| Crystal | Symmetry | Case | Theory | Mean atomic volume [Å^3/atom] |
|---|---|---|---|---|
| LaLuO3 | P-6m2 | - | WC | 19.7 |
| SrPtGa3 | I4mm | - | vdW-DF2 | 23.4 |
| L12 CrNi3 | Pm-3m | - | AM05 | 10.6 |
| monoclinic ordered ZnTe0.5Se0.5 | #8 | biaxially strained by +2.4% in the (001) plane | MACE-MPA-0 (machine-learned potential) | 31.9 |